| Crystal | System | Theory | Remark | Result |
|---|---|---|---|---|
| amorphous In-Ga-Zn oxide (In:Ga:Zn = 3:2:1) | Ga atom (bonded to 4 O; 3.69 Å from the defect) at interstitial H (charge -1; as a hydroxyl; nearest metals In at 2.6 Å, Zn at 2.6 Å, In at 2.7 Å, Ga at 2.8 Å and Ga at 3.0 Å) | LAK on r²SCAN geometries | such values missed their lab check; a learned potential made the glass; it may ionize in a larger cell; metals trap two of the electrons, and in HSE06 such forms are almost never as stable as charge +1 | C_Q(⁷¹Ga) 16.1 MHz |
| amorphous In-Ga oxide (In:Ga = 1:2) | Ga atom (bonded to 5 O; to 4 O without the defect; 2.53 Å from the defect) at interstitial H (charge -1; as a hydroxyl; nearest metals Ga at 2.4 Å, Ga at 2.5 Å, Ga at 2.6 Å, Ga at 2.6 Å and In at 2.8 Å) | LAK on r²SCAN geometries | such values missed their lab check; a learned potential made the glass; metals trap two of the electrons, and in HSE06 such forms are almost never as stable as charge +1; includes a lasting rearrangement of the glass | C_Q(⁷¹Ga) -17.0 MHz |
| amorphous In-Ga-Zn oxide (In:Ga:Zn = 1:4:1) | Ga atom (bonded to 4 O; 3.68 Å from the defect) at an O vacancy holding one H (charge +1; as H on metal; the missing O was bonded to 1 In and 2 Ga; nearest metals Ga at 2.1 Å, In at 2.5 Å, Ga at 2.6 Å, Ga at 3.2 Å and Ga at 3.4 Å) | HSE06 on r²SCAN geometries | such values missed their lab check; a learned potential made the glass | C_Q(⁷¹Ga) 21.0 MHz |
| a-InGaZnO (In:Ga:Zn = 5:1:3) | Ga atom (bonded to 4 O; 2.94 Å from the defect) at interstitial H (charge -1; as H on metal; nearest metals In at 1.8 Å, In at 1.9 Å, Zn at 2.8 Å, Ga at 2.9 Å and Zn at 3.2 Å) | DFT (r2SCAN) | such values missed their lab check; a learned potential made the glass; usually not the lowest form at this charge | C_Q(⁷¹Ga) -10.7 MHz; EFG asymmetry parameter η 0.84 |
| a-Ga-Zn-O (cation ratio Ga:Zn = 1:2) | Ga atom (bonded to 4 O; 3.47 Å from the defect) at interstitial H (charge -1; as a hydroxyl; nearest metals Ga at 2.3 Å, Zn at 2.4 Å, Zn at 2.6 Å, Zn at 2.7 Å and Zn at 3.0 Å) | DFT (r2SCAN) | such values missed their lab check; a learned potential made the glass; metals trap two of the electrons, and in HSE06 such forms are almost never as stable as charge +1; includes a lasting rearrangement of the glass | C_Q(⁷¹Ga) 14.7 MHz; EFG asymmetry parameter η 0.30 |
| a-InGaZnO (In:Ga:Zn = 1:3:2) | Ga atom (bonded to 4 O at 1.81 to 1.88 Å) (the 2nd highest in coupling of 3 such), quenched structure 6, no defects | HSE06 on r²SCAN geometries | such values missed their lab check; a learned potential made the glass | C_Q(⁷¹Ga) 15.9 MHz |
| a-InGaZnO (In:Ga:Zn = 2:3:1) | Ga atom (bonded to 4 O; 3.90 Å from the defect) at an O vacancy holding two H (charge 0; as two H on metals; the missing O was bonded to 2 In and 2 Ga; nearest metals Ga at 2.2 Å, In at 2.3 Å, In at 2.4 Å, Ga at 2.5 Å and In at 3.4 Å) | HSE06 on r²SCAN geometries | such values missed their lab check; a learned potential made the glass; the sign means little, as η is near 1 | C_Q(⁷¹Ga) 15.9 MHz |
| a-In-Ga-O (cation ratio In:Ga = 1:5) | Ga atom (bonded to 4 O; 3.90 Å from the defect) at interstitial H (charge -1; as a hydroxyl; nearest metals Ga at 2.6 Å, Ga at 2.6 Å, Ga at 2.7 Å, Ga at 2.8 Å and Ga at 3.0 Å) | HSE06 on r²SCAN geometries | such values missed their lab check; a learned potential made the glass; metals trap two of the electrons, and in HSE06 such forms are almost never as stable as charge +1; includes a lasting rearrangement of the glass; the sign means little, as η is near 1 | C_Q(⁷¹Ga) 19.9 MHz |
| Ga2O3 in the amorphous state | Ga atom (bonded to 5 O; to 4 O without the defect; 3.51 Å from the defect) at an O vacancy (charge +2; the missing O was bonded to 3 Ga; nearest metals Ga at 1.9 Å, Ga at 2.4 Å, Ga at 2.7 Å, Ga at 3.0 Å and Ga at 3.2 Å) | LAK on r²SCAN geometries | such values missed their lab check; a learned potential made the glass | C_Q(⁷¹Ga) -19.4 MHz |
| a-Ga-Zn-O (cation ratio Ga:Zn = 5:1) | Ga atom (with a share of the trapped electrons; neighbours O at 1.84, 1.89 and 2.04 Å; H at 2.20 Å; nearest metal Ga at 2.39 Å; 1.92 Å from the defect) at an O vacancy holding one H (charge -1; as H on metal; the missing O was bonded to 3 Ga; nearest metals Ga at 1.9 Å, Ga at 2.0 Å, Ga at 2.5 Å, Ga at 2.9 Å and Zn at 3.0 Å) | LAK on r²SCAN geometries | such values missed their lab check; a learned potential made the glass; metals trap two of the electrons; includes a lasting rearrangement of the glass | C_Q(⁷¹Ga) 40.2 MHz; EFG asymmetry parameter η 0.65 |
| a-InGaZnO (In:Ga:Zn = 1:2:1) | Ga atom (bonded to 4 O; 3.09 Å from the defect) at interstitial H (charge -1; as a hydroxyl; nearest metals Zn at 2.2 Å, Ga at 2.2 Å, In at 2.7 Å, Zn at 2.8 Å and Ga at 3.1 Å) | DFT (r2SCAN) | such values missed their lab check; a learned potential made the glass; metals trap two of the electrons, and in HSE06 such forms are almost never as stable as charge +1 | C_Q(⁷¹Ga) 8.8 MHz; EFG asymmetry parameter η 0.78 |
| a-In-Ga-O (cation ratio In:Ga = 1:1) | Ga atom (bonded to 4 O; 3.31 Å from the defect) at interstitial H (charge -1; as H on metal; nearest metals Ga at 1.8 Å, In at 2.1 Å, In at 2.3 Å, In at 3.0 Å and Ga at 3.3 Å) | DFT (r2SCAN) | such values missed their lab check; a learned potential made the glass; usually not the lowest form at this charge | C_Q(⁷¹Ga) 18.0 MHz; EFG asymmetry parameter η 0.75 |
| a-InGaZnO (In:Ga:Zn = 1:3:6) | Ga atom (bonded to 4 O; 3.24 Å from the defect) at an O vacancy (charge +2; the missing O was bonded to 2 Ga and 1 Zn; nearest metals Ga at 2.0 Å, Zn at 2.5 Å, Zn at 3.1 Å, Ga at 3.2 Å and Zn at 3.4 Å) | DFT (r2SCAN) | such values missed their lab check; a learned potential made the glass; includes a lasting rearrangement of the glass | C_Q(⁷¹Ga) 17.8 MHz; EFG asymmetry parameter η 0.76 |
| amorphous InGaZnO4 of low density (5.24 g/cm³) | Ga atom (neighbours O at 1.84, 1.86 and 1.89 Å; H at 1.53 Å; nearest metal Zn at 2.85 Å; 1.53 Å from the defect) at an O vacancy with one H 3.9 Å away (charge -1; as H on metal; the missing O was bonded to 2 In and 1 Ga; the metals nearest to the vacant site are In at 1.6 Å, In at 2.0 Å, In at 2.9 Å, In at 3.5 Å and Ga at 3.5 Å) | HSE06 on r²SCAN geometries | such values missed their lab check; a learned potential made the glass; metals trap two of the electrons, and in HSE06 such forms are almost never as stable as charge +1 | C_Q(⁷¹Ga) -27.5 MHz; EFG asymmetry parameter η 0.10 |
| a-InGaZnO (In:Ga:Zn = 4:1:1) | Ga atom (bonded to 4 O; 2.81 Å from the defect) at interstitial H (charge +1; as a hydroxyl; nearest metals In at 2.4 Å, In at 2.6 Å, In at 2.7 Å, Ga at 2.8 Å and Ga at 2.8 Å) | DFT (r2SCAN) | such values missed their lab check; a learned potential made the glass; includes a lasting rearrangement of the glass | C_Q(⁷¹Ga) -29.4 MHz; EFG asymmetry parameter η 0.23 |
| amorphous Ga-Zn oxide (Ga:Zn = 2:1) | Ga atom (bonded to 4 O; 3.65 Å from the defect) at an O vacancy with one H 2.5 Å away (charge -1; as H on metal; the missing O was bonded to 2 Ga and 2 Zn; the metals nearest to the vacant site are Zn at 1.6 Å, Ga at 2.1 Å, Ga at 2.2 Å, Zn at 2.4 Å and Ga at 3.6 Å) | DFT (r2SCAN) | such values missed their lab check; a learned potential made the glass; metals trap two of the electrons | C_Q(⁷¹Ga) -10.9 MHz; EFG asymmetry parameter η 0.44 |